Q: What does transition-state theory on rev-vdW-DF2//r²SCAN+rVV10 (no better than guessing on published processes) give for the initial uptake of tetrakis(dimethylamido)titanium after the inhibitor aniline (100 Pa; a layer with a one-molecule gap in each cell wherever it stays) on bare Ru(0001) versus amorphous Si3N4 with surface densities of 4.3 nm⁻² NH2 and 4.3 nm⁻² NH (precursor supplied at 10 Pa) (remark: this method missed its lab check on sticking probabilities; first steps on ideal surfaces, not a film's selectivity; one patch of a glass that a learned potential made; the slab has a lower form; this approach missed its lab check on selectivity; uptake on Ru(0001) may be too high)?
A: The log10[uptake rate on Ru(0001) / uptake rate on Si3N4] at 150 °C is 4.9, the log10[uptake rate on Ru(0001) / uptake rate on Si3N4] at 250 °C is 5.5 and the log10[uptake rate on Ru(0001) / uptake rate on Si3N4] at 350 °C is 5.9.